Calculations on the (100) surface of HgZn4S4Se [Imm2] (7.8 Å film) with hybrid DFT (HSE06) yield an electron affinity of 3.78 eV.
Calculations on the (010) surface of SrSbO2Cl [P21/m] (4.2 Å film) with DFT (r2SCAN) yield an electron affinity of 2.84 eV.
With WC, we obtain for a neutral H-site vacancy (V_H) (6-fold site) in a sheet of LaH2Cl (72-atom simulation cell) (remark: doubtful) an electron affinity of 4.10 eV.
With rev-vdW-DF2, we obtain for a (100)-oriented TeSe5 surface [C2] (15.8-Å-thick slab) an electron affinity of 5.29 eV.
With DFT (r2SCAN), we obtain for the (100) surface of monoclinic HfO2 [P21/c] (10.0 Å film) an electron affinity of 3.34 eV. In experiments on HfO2 (phase not stated), the electron affinity is 2.5 eV.
With DFT (r2SCAN), we obtain for a (10-11)-oriented SrBi2O6 surface [P63/mcm] (6.6-Å-thick slab) an electron affinity of 5.68 eV.
Calculations on a nanosheet of TeSe2 [R-3m] (2-layer) with TPSS (remark: doubtful: the reference from which the result counts may be unsound) yield an electron affinity of 5.16 eV.
Calculations on a (11-20)-oriented K6AsBi surface [P-6m2] (8.9-Å-thick slab) with HISS yield an electron affinity of 2.55 eV.
Calculations on a (010)-oriented Pb3SeTe2 surface [Pmmn] (12.7-Å-thick slab) with hybrid DFT (HSE06) yield an electron affinity of 3.33 eV.
Calculations on a (100)-oriented In5AsSb4 surface [I-4] (20.3-Å-thick slab) with DFT (PBEsol) yield an electron affinity of 3.89 eV.
Calculations on a nanosheet of Pb2GeBr6 [P-31m] (1-layer) with rVV10 yield an electron affinity of 4.45 eV.
With DFT (PBEsol), we obtain for the (11-20) surface of AgBr3 [R-3m] (8.4 Å film) an electron affinity of 5.37 eV.
With SCAN+rVV10, we obtain for a neutral Se-site vacancy (V_Se) (site 1 of 4) in a sheet of Sn3GeS4Se4 (36-atom simulation cell) an electron affinity of 5.16 eV.
With DFT (r2SCAN), we obtain for a substitutional Pb impurity at the Tl site (Pb_Tl) in a sheet of CaTlI3 (1-in-6 replacement) an electron affinity of 2.87 eV.
With HSEsol, we obtain for a slab cut parallel to the (11-20) plane of Ti2O3 (titanium(III) oxide) (around 8 Å in thickness) (remark: doubtful) an electron affinity of 3.58 eV.
Calculations on the (100) surface of Pb2SeTe [I41/amd] (9.4 Å film) with HISS+SOC yield an electron affinity of 4.44 eV.
Calculations on a (11-20)-oriented Cd3HgS2Te2 surface [P3m1] (8.7-Å-thick slab) with r2SCAN+D3(BJ) yield an electron affinity of 3.98 eV.
With DFT (r2SCAN), we obtain for the (010) surface of HgIn2PbCl4 [C2/m] (10.8 Å film) an electron affinity of 3.30 eV.
With hybrid DFT (HSE06), we obtain for a (010)-oriented AgTl2CrCl6 surface [C2/m] (13.8-Å-thick slab) an electron affinity of 4.71 eV.
Calculations on a (11-20)-oriented In3AlN3P surface [P3m1] (5.3-Å-thick slab) with DFT (PBEsol) yield an electron affinity of 4.55 eV.
With DFT (r2SCAN), we obtain for the (010) surface of Sr2OTe [Cmcm] (14.6 Å film) an electron affinity of 1.24 eV.
With hybrid DFT (HSE06), we obtain for a (100)-oriented In3Al2AsSb4 surface [I-4m2] (8.9-Å-thick slab) an electron affinity of 3.87 eV.
With DFT (r2SCAN), we obtain for a (001)-oriented SnGe2 surface [Imma] (hydrogen-terminated film, 6.0 Å thick) an electron affinity of 3.61 eV.
With r2SCAN+D3(BJ)-ATM, we obtain for a (110)-oriented zircon-type scandium vanadate surface (7.2-Å-thick slab) an electron affinity of 5.11 eV.